Calculated properties

LiMnNpS4 (#15) by r²SCAN -> energy above hull 34 meV/atom, cohesive energy 4.44 eV/atom, density 4.63 g/cm³, formation energy with spin-orbit coupling -1.434 eV/atom
TiS (#109) by r²SCAN -> colour CIELAB (L*) 73, colour CIELAB (a*) 2, colour CIELAB (b*) 5, colour CIELAB (C*) 6
Ti8Mo2Ir (#12) by r²SCAN -> electrons per atom (filled shells, Ti 3d) 2.9, band centre from the Fermi level (filled shells, Ti 3d) -1.47 eV, electrons per atom (filled shells, Mo 4d) 5.5, band centre from the Fermi level (filled shells, Mo 4d) -1.89 eV, electrons per atom (filled shells, Ir 5d) 7.9, band centre from the Fermi level (filled shells, Ir 5d) -3.53 eV
MgInPuCl6 (#163) by r²SCAN+rVV10 -> magnetisation 0.22 T